{"formula": "KAc5Te6S6", "sg": "Pmm2", "xc": "r2SCAN+rVV10", "least plasma energy over polarisations [eV]": 0.11, "share of sunlight that a flat surface absorbs [%]": 43, "plasmonic quality −ε1/ε2 at 1064 nm": 6.27, "reflectance at 1064 nm [%]": 71, "transmittance of daylight through a film 10 nm thick [%]": 87, "contrast of the reflectance between polarisations at 1064 nm [points]": 74}